compound & space group & system & functional & remark & result \\
\hline
L12 InNi$_{3}$ & - & Mn dopant on an In site, 1 of 8 replaced & r2SCAN meta-GGA & - & density of states within about 0.4 eV of the Fermi level 0.740 states/eV per atom; net spin moment of the cell 11.99 μB; largest spin moment on one atom 3.736 μB \\
Ga$_{6}$Ni$_{2}$Co (10$\bar{1}$0) surface & P$\bar{3}$m1, no. 164 & 3.5-Å-thick slab & HSE06 hybrid DFT & doubtful: it includes the strain energy of another functional's geometry & surface energy 1.41 J/m2 \\
CoCl3 & R-3 & sheet, 2 layers & rev-vdW-DF2 & doubtful & mean electron effective mass 8.07 m_e \\
MgTiNb2O8 & C2 & Ge substituting for Nb (8-fold site), 1 in 4 & r2SCAN meta-GGA & - & net spin moment of the cell 1 μB; largest spin moment on one atom 0.216 μB \\
TaNb3N4 & Amm2 & neutral Nb vacancy (site 3 of 3), 24-atom cell & rev-vdW-DF2 & - & calculated gap between filled and empty levels 0.000 eV \\
CrCaF$_{5}$ & C2/m, no. 12 & Ni dopant on a Cr site (site 1 of 2), 1 of 4 replaced & WC & doubtful & net spin moment of the cell 0.320 μB; largest spin moment on one atom 2.567 μB \\
Co$_{6}$Ti$_{5}$Sc (001) surface & Immm, no. 71 & 6.3-Å-thick slab & r2SCAN meta-GGA & doubtful & work function 4.33 eV \\
PdScY & P31m, no. 157 & neutral Sc monovacancy, 27 atoms/cell & HSE06 hybrid DFT & - & density of states within about 0.4 eV of the Fermi level 0.823 states/eV per atom \\
Sc$_{6}$Ge$_{2}$PTe$_{3}$ (010) surface & C2/m, no. 12 & 11.8-Å-thick slab & r2SCAN meta-GGA & - & density of states within about 0.2 eV of the Fermi level 0.381 states/eV per atom \\
B4CO4 & - & (110) film, about 12 Å thick (on the ordered crystal's own axes), with Se for the outermost O & GGA-PBEsol & - & calculated band gap 1.39 eV \\
VTa$_{2}$N$_{3}$ & P$\bar{6}$m2, no. 187 & O dopant on a N site (next to 6 Ta), 1 of 12 replaced & optPBE-vdW & - & density of states within about 0.4 eV of the Fermi level 0.170 states/eV per atom \\
In$_{2}$Ag$_{13}$ (110) surface & P$\bar{1}$, no. 2 & 7.8-Å-thick slab & GGA-PBEsol & - & work function 4.31 eV \\